Computed values

According to hybrid DFT (HSE06), Ag on Ga's site in InGaZnO4 [P2/m] (Ga and Zn ordered in rows, charge -1, spin 1/2, about Cs symmetry, nucleus: O with 1 Ag at 2.09 Å and 3 In at 2.16 to 2.19 Å, 2.09 Å from the atom with the most spin) has a ¹⁷O principal hyperfine coupling constant (smallest in magnitude) of -33.5 MHz, an intermediate-magnitude principal value of the ¹⁷O hyperfine tensor of -33.6 MHz, a ¹⁷O HFC principal value Aii (greatest in magnitude) of -93.3 MHz and a core correction A1c to the ¹⁷O Fermi-contact hyperfine coupling of 16.6 MHz.